Calculated properties

WAlSe₂S₂ [Cmmm]; HSE06; volume: 21 Å³ per atom
NaLuPoTe [P3m1], (3+3) SL; r²SCAN+D3(BJ)-ATM+SOC; volume: 31 Å³ per atom